DFT results

With transition-state theory on r2SCAN+rVV10, we obtain for the reaction [C2H5O]* + MoOCl4 → Cl* + [C2H5O]MoOCl3 at a full inhibitor layer of ethanol (bound by EtOH + OH* → C2H5O* + H2O; 3.4 per nm²), less one molecule per cell, on amorphous SiO2 with 4.1 OH per nm² (1.45 nm² cell, gas at 10 Pa) (remark: not checked against measurements; one patch of a glass that a learned potential made; the slab has a lower form; with estimated vibrations) a log10 of the net rate per site in s⁻¹ at 250 °C, ignoring competing reactions of -4.7, a log10 of the net rate per site in s⁻¹ at 400 °C, ignoring competing reactions of -3.9 and a log10 of the net rate per site in s⁻¹ at 550 °C, ignoring competing reactions of -3.4.